compound; system; method; remark; molecular adsorption energy (negative if bound) [eV]
amorphous Al2O3 with 7.2×10¹⁴ OH/cm²; 1-octanethiol adsorbed, 2.22 nm² surface unit cell; HSE06-D3(BJ)//r2SCAN+rVV10; "not checked against measurements; one patch of a glass that a learned potential made; the slab has a lower form"; -1.41
clean (110) facet of W; "dicarbonyl(methylcyclopentadienyl)(nitrosyl)molybdenum adsorbed on a full inhibitor layer of aniline (bound by aniline → C6H6N* + ½ H2; 2.0 per nm²), less one molecule per cell,, 1.48 nm² surface unit cell"; rev-vdW-DF2//r2SCAN+rVV10; "not checked against measurements; the adsorbed molecule has taken so much charge that it has all but reacted"; -5.58
amorphous SiO2 with 4.1 OH per nm²; GeH4 adsorbed, 1.45 nm² cell; ωB97M-V//r2SCAN+rVV10; "not checked against measurements; one patch of a glass that a learned potential made; the reference surface relaxed to a lower form; the slab has a lower form"; -0.36
amorphous HfO2 with 6.7×10¹⁴ OH/cm²; "tetrakis(dimethylamido)hafnium adsorbed on a full inhibitor layer of trichloro(propyl)silane (bound by Si(nPr)Cl3 + H* → SiC3H7Cl2* + HCl; 2.5 per nm²), 1.19 nm² surface unit cell"; ωB97M-V//r2SCAN+rVV10; "not checked against measurements; one patch of a glass that a learned potential made"; -1.06
β-Si3N4(0001) surface with OH and NH densities of 6.0 and 6.0 nm⁻², respectively; MoOF4 adsorbed, 1.50 nm² surface unit cell; optB88-vdW//r2SCAN+rVV10; "not checked against measurements; includes a surface proton's move; the slab has a lower form"; -1.17
bare TiN(100); "MoOF4 adsorbed on a full inhibitor layer of acetic acid (bound by AcOH → C2H3O2* + ½ H2; 5.6 per nm²), 1.78 nm² cell"; rev-vdW-DF2//r2SCAN+rVV10; "not checked against measurements; its electronic state is in doubt; the adsorbed precursor is ionized, so this holds only at about one per cell"; -1.07
clean (110) facet of Mo; "MoCl5 adsorbed on a full inhibitor layer of imidazole (bound by imidazole → C3H3N2* + ½ H2; 5.9 per nm²), 1.54 nm² surface unit cell"; rev-vdW-DF2//r2SCAN+rVV10; "not checked against measurements; the adsorbed precursor is ionized, so this holds only at about one per cell"; -3.24
amorphous TiO2 with 4.1 OH per nm²; "HfCl4 adsorbed on a full inhibitor layer of bis(dimethylamino)dimethylsilane (bound by SiMe2(NMe2)2 + H* → SiC4H12N* + C2H7N; 2.0 per nm²), less one molecule per cell,, 1.46 nm² cell"; r2SCAN+rVV10; "not checked against measurements; includes a rearrangement of the surface; one patch of a glass that a learned potential made"; -1.71
clean (111) facet of Cu; "(cyclopentadienyl)tris(dimethylamido)hafnium adsorbed on a full inhibitor layer of 1,3-dimethylimidazol-2-ylidene (bound by IMe → C5H7N2* + ½ H2; 3.4 per nm²), 1.48 nm² surface unit cell"; optB88-vdW//r2SCAN+rVV10; not checked against measurements; -1.02
clean (0001) facet of Ru; "bis(ethylcyclopentadienyl)ruthenium adsorbed on a full inhibitor layer of 1-hexyne (bound by BuCCH → C6H9* + ½ H2; 6.3 per nm²), less one molecule per cell,, 1.57 nm² surface unit cell"; rev-vdW-DF2//r2SCAN+rVV10; not checked against measurements; -0.55
hydroxylated m-ZrO2(-111) with 4.5 bridging OH/nm²; "H2O adsorbed on a full inhibitor layer of bis(dimethylamino)dimethylsilane (bound by SiMe2(NMe2)2 + H* → SiC4H12N* + C2H7N; 2.3 per nm²), 1.33 nm² surface unit cell"; r2SCAN+rVV10; this method missed its lab check on layers' densities and losses; -1.05